Calculations on the reactant adduct in the vapor-phase ligand-exchange step MoO₂(CH₃)Br + Al(CH₃)₃ → MoO₂(CH₃)₂ + Al(CH₃)₂Br (singlet spin state) with r²SCAN-D4//ωB97X-D3(BJ) (remark: not checked against measurements) yield a ΔH_298 with respect to the isolated reactants of -79.2 kJ/mol. With G0W0@ωB97X-D3(BJ)//ωB97X-D3(BJ), we obtain for gaseous tBuI (name: tert-butyl iodide) an ionization energy of occupied level 7, counted from the highest, degenerate levels grouped of 15.8 eV and an ionization energy of occupied level 8, counted from the highest, degenerate levels grouped of 18.2 eV. Calculations on the reaction Ru(CH2CHCHCH2)(PhEt)* → Ru(CH2CHCHCH2)* + PhEt* on Ru(10-11) (PhEt: ethylbenzene) with harmonic transition-state theory on RPBE//rev-vdW-DF2 (remark: an adsorbate's ring lies on the surface, and has nearly left its metal) yield a lg(k_fwd/s⁻¹) at 200 °C of 9.4, a lg(k_fwd/s⁻¹) at 300 °C of 9.9 and a lg(k_fwd/s⁻¹) at 400 °C of 10.3. With DD-PBE0 on HSE06 geometries, we obtain for a Mo-for-Zr substitution in monoclinic zirconia (P2₁/c) (charge +1, spin 1/2, about C1 symmetry, nucleus: Zr with 7 O at 2.03 to 2.28 Å, 3.32 Å from the atom with the most spin) (remark: hardly checked against measurements for such a metal; the isotropic part lacks core polarization) a ⁹¹Zr dipolar hyperfine term T (A∥ = a_iso + 2T) of -0.62 MHz. Calculations on the reaction O-H* + TiCp(NMe2)3 → O-Ti(C5H5)(NMe2)2* + HNMe2 (first ligand exchange) on hydroxylated α-Al₂O₃ (0001) with a bridging OH density of 15.3 nm⁻² (periodic cell with a 1.37 nm² cross section) with transition-state theory on rev-vdW-DF2//r²SCAN+rVV10 (remark: r2SCAN+rVV10 missed its lab check on barriers; a lower path may exist) yield a log10 k for the surface reaction of the adsorbed reactant (k in s⁻¹, 100 °C) of -5.8, a log10 k for the surface reaction of the adsorbed reactant (k in s⁻¹, 200 °C) of -1.9, a log10 k for the surface reaction of the adsorbed reactant (k in s⁻¹, 300 °C) of 0.6 and a log10 k for the surface reaction of the adsorbed reactant (k in s⁻¹, 400 °C) of 2.4. With harmonic transition-state theory on optB88-vdW//rev-vdW-DF2, we obtain for H₂O₂* → 2 OH* on C₆H₆-precovered Mo(110) (1.7 C₆H₆/nm²) (simulation cell of 1.75 nm² in the surface plane) (remark: the same calculation in rev-vdW-DF2 missed its lab check on clean surfaces' barriers; no saddle, as the path falls straight to the products; may be too fast, as any rise to the separated fragments isn't counted; a reactant or product has no intact minimum) a log10 kb (s⁻¹ per site, unit coverages) at 300 °C of -30.0. Calculations on La on Hf's site next to N on O's site in HfO2 (Pca21) (charge 0, at a 4-fold site of O, C1 symmetry, local vibrational mode: the only one, mainly a stretch of O-N) with PBEsol at r²SCAN's lattice (remark: its lab check passed, but had no case like this; the structure may be metastable in r2SCAN; may lie within the host's longitudinal optical band) yield a harmonic wavenumber ν̃ of 810 cm⁻¹. With LAK on r²SCAN geometries, we obtain for an In atom (bonded to 6 O; 3.85 Å from the defect) at an O vacancy (charge 0; the missing O was bonded to 2 In and 2 Zn; nearest metals Zn at 1.4 Å, Zn at 1.5 Å, In at 2.4 Å, In at 2.6 Å and Zn at 3.6 Å) in non-crystalline In–Ga–Zn oxide with [In]:[Ga]:[Zn] = 3:1:1 (remark: such values missed their lab check, which had only other elements; a learned potential made the glass) an indium-115 quadrupolar coupling C_Q of 147 MHz. With harmonic transition-state theory on rev-vdW-DF2, we obtain for AlH(CH₃)₂Cl(ads) → Al(CH₃)₂Cl(ads) + H(ads) on Al-terminated NiAl(100) (remark: this method missed its lab check on barriers; a bond is so stretched that an adsorbate may be little more than its pieces) a lg(k_fwd/s⁻¹) at 200 °C of 6.1, a lg(k_fwd/s⁻¹) at 300 °C of 7.3 and a lg(k_fwd/s⁻¹) at 400 °C of 8.2. With r²SCAN+rVV10, we obtain for the band of the O-H stretch of OH bonded to Si (one mode per cell) at the reacting site after the step O-HfCl3* + tBuOH → O-HfCl2(OtBu)* + HCl (earlier: HfCl4 binds at O-H and loses Cl as HCl) on α-cristobalite SiO₂(101) surface with 4.9 single silanol groups per nm² (lateral cell size 1.6 nm²) (remark: not checked against measurements; the product may have lower forms) an IR band intensity per simulation cell (electric field along the surface normal) of 4.7 km/mol. With r²SCAN+rVV10, we obtain for the reaction La(CH3CN)* + CH3CN(g) → La(CH3CN)2* at a top La atom (originally bonded to 9 F) on LaF₃(0001) surface (lateral cell area of 1.33 nm²) (remark: not checked against measurements; a state may be metastable) a ΔE_uptake of the ligand of -0.09 eV. Calculations on an O atom (bonded to 5 Zn at 1.97 to 2.46 Å) in amorphous In-Zn oxide (In:Zn = 1:5) (defect-free, quenched sample 4) with r²SCAN with semicore states (remark: such values missed their lab check; a learned potential made the glass) yield a C_Q(¹⁷O) of 1.81 MHz. Calculations on the gas-phase dissociative electron attachment e⁻ + SeCl(OSiMe3) → SeCl + OSiMe3⁻ with ωB97M-V//ωB97X-D3(BJ) (remark: not checked against measurements) yield a 0 K thermochemical limit for the reaction of -0.08 eV. Calculations on an As vacancy with 2 added F near the interface of Al₂O₃ on As-terminated GaAs(001) (distance from interface 1 0.7 Å, within GaAs, upper (001) face ending in As and adjoining Al₂O₃) with HSE06 (remark: one site in one model; the defect moves or rebonds away from this site; includes a wider rearrangement of the stack; not checked against measurements) yield a binding energy against dissociation into 2 free F atoms (positive = bound), with charge +1 conserved of 12.76 eV, a binding energy against dissociation into 2 free F atoms (positive = bound), with charge 0 conserved of 11.55 eV and an energy released on binding 2 free F atoms, EF = E_VBM of GaAs of 12.75 eV. Calculations on Ca on Ga's site next to interstitial Be in wurtzite GaN (P63mc) (in its lowest form at each charge) with HSE06 (remark: not checked against measurements) yield a relaxation volume in charge state +1 with the Fermi level at the valence band maximum of 16.7 Å^3, a trace of the relaxation volume tensor for q = +1, EF at the CBM of 22.8 Å^3, a linear strain dependence of the formation energy under in-plane biaxial tension on (001), defect charge +1, Fermi level pinned at the valence band edge of -339 meV/%, a rate of change of the formation energy with uniaxial-stress tensile strain along [100], q = +1, Fermi energy at the valence band edge, lowest value over orientations of -134 meV/% and a max. dE_f/dε over orientations (uniaxial stress ∥ [100], tensile ε > 0, q = +1, EF = E_VBM) of -77 meV/%. With r²SCAN-D4/SMD//B3LYP-D4 with 12 explicit outer waters, we obtain for the aqueous-phase ligand exchange between [SnCl₂(H₂O)] and Cl⁻ yielding [SnCl₃]⁻ + H₂O (remark: the same calculation in ωB97M-V/SMD missed its lab check; the method's mean absolute error on like measurements is 2.9 log units) a log10 of the complex formation constant at 25 °C of -1.7. Calculations on the P–vacancy complex (P_{Si}–V_{C}) in 4H-silicon carbide (P6₃mc) (hk configuration, Si(h) and C(k) sites, total magnetic moment 1 μ_B for q = 0 and 0 μ_B for q = -1) with r2SCAN yield a generalized coordinate change ΔQ, charge states 0/-1 of 2.02 amu^½ Å and a peak atomic displacement for the 0/-1 charge-state pair of 0.29 Å. Calculations on an O atom (bonded to 1 In and 2 Ga; 2.43 Å from the defect) at an O vacancy (charge +2; the missing O was bonded to 3 Ga; nearest metals Ga at 1.7 Å, Ga at 2.1 Å, Ga at 2.2 Å, Ga at 2.5 Å and Ga at 3.3 Å) in amorphous In-Ga oxide (In:Ga = 1:5) with LAK on r²SCAN geometries (remark: such values missed their lab check; a learned potential made the glass) yield a C_Q(¹⁷O) of 3.80 MHz. Calculations on Hf on 1L 1T-SnS₂ (one adsorbed atom) with transition-state theory on HSE06//r²SCAN+rVV10 (remark: the same calculation in r2SCAN+rVV10 missed its lab check on barriers; the program warned about an electronic state; may depend on the cell and k-mesh; the prefactor is assumed, and may be tenfold off) yield an adatom hop rate per path along the easy diffusion direction at 25 °C of 210000 s⁻¹, an adatom hop rate per path along the easy diffusion direction at 100 °C of 8.3e+06 s⁻¹, an adatom hop rate per path along the easy diffusion direction at 250 °C of 6e+08 s⁻¹ and an adatom hop rate per path along the easy diffusion direction at 400 °C of 6.9e+09 s⁻¹. Calculations on an O atom (bonded to 1 In, 1 Ga and 2 Zn; 3.81 Å from the defect) at an O vacancy (charge 0; the missing O was bonded to 1 In and 2 Ga; nearest metals In at 1.3 Å, Ga at 1.8 Å, Ga at 2.4 Å, In at 3.3 Å and Zn at 3.5 Å) in non-crystalline In–Ga–Zn oxide with [In]:[Ga]:[Zn] = 2:3:1 with HSE06 on r²SCAN geometries (remark: such values missed their lab check; a learned potential made the glass; the sign means little, as η is near 1) yield a C_Q(¹⁷O) of -2.66 MHz. With HSE06, we obtain for a Ni interstitial in MgSe₂Zn (P-4m2) (alloy with ordered site occupancies) (remark: a lower state may be missing; less sure for a partly filled d or f shell; the host's gap may be too narrow; this method missed its lab check) an E(2+/1+) - E_VBM of 0.42 eV, an E_CBM - E(2+/1+) of 2.53 eV, an E(1+/0) - E_VBM of 2.36 eV and an E_CBM - E(1+/0) of 0.59 eV. With r2SCAN, we obtain for interstitial Ti in a-SiN:H with 20 at.% H (charge +4, Fermi level at the gap centre, ⟨lowest-energy site⟩ averaged over the simulation cells) (remark: not checked against measurements; the glass is a bond-switching model) a solution energy relative to bulk Ti of 5.17 eV and a formation energy with μ_Ti set to the energy of an isolated Ti atom of 0.52 eV. With HSE06, we obtain for the Al–H complex (Al_{Ti}–Hᵢ) in rutile (titanium dioxide) (defect charge -1, electron spin 1/2, point symmetry ~C1) a net spin magnetization summed over all Al sites of 0.00 electrons, a net spin magnetization summed over all H sites of 0.00 electrons, a net spin magnetization summed over all O sites of 0.05 electrons and a net spin magnetization summed over all Ti sites of 0.95 electrons. Calculations on a Si dangling bond (backed by two O and one Si) near the interface of SiO2 on Si(110) (1.4 Å into the amorphous SiO2 from interface 1, total charge 0, reaction: among the atoms of Si• + H2S, a step that breaks S-H and forms Si-H) with HSE06 (remark: one path at one site in one model; a more direct path may be much lower; the reactants have a lower arrangement; not checked against measurements) yield a forward energy barrier of 0.21 eV.